Crystal, Space group, Functional, Remark, Result
Pb3SnTe4, Pm-3m, r²SCAN, -, enthalpy of mixing ΔH_mix from the Fm-3m end members PbTe and SnTe 5.294 meV per atom
ZrSiC2, P3m1, PBEsol, -, softest optical mode frequency at q = 0 (negative if unstable) 166.3 cm-1
HfCd2O4, C2/m, optB88-vdW, -, calculated band gap 1.68 eV
Mo2Ta2CN3, Pmm2, vdW-DF-cx, -, density of electronic states g(E) within roughly 0.2 eV on either side of the Fermi level 0.346 states/eV per atom
PtHf2S2Se4, P3m1, rVV10, doubtful: the gap is so narrow that the bands may be inverted, electron effective mass m* 0.54 mₑ
ZrTiSSe3, P3m1, r²SCAN+rVV10, -, softest optical mode frequency at q = 0 (negative if unstable) 27.66 cm-1
Mg2Ir3Sb, P-3m1, PET-MAD-S 1.6 (machine-learned potential), -, E_form -0.33 eV per atom
SnMg2GeS6, R3, SevenNet-l3i5 (machine-learned potential), -, elastic constant C44 19.82 GPa; polycrystalline Poisson's ratio ν (Hill average) 0.335; longitudinal wave velocity of the polycrystalline aggregate 5.340 km/s; S-wave velocity of the polycrystalline material 2.658 km/s; θ_D from elastic constants 324.6 K
Ga4Ni3CoGe4, I-42m, PET-OMat-S (machine-learned potential), -, softest optical mode frequency at q = 0 (negative if unstable) 89.61 cm-1
Be6TeO5, P31m, r²SCAN, -, electron effective mass m* 0.69 mₑ
Ag4Au, Immm, r²SCAN, -, average volume per atom 17.3 Å3/atom
Zr2CSb, R-3m, PET-OMat-S (machine-learned potential), without LO-TO splitting, highest phonon wavenumber at q = 0 (without LO–TO splitting) 541 cm-1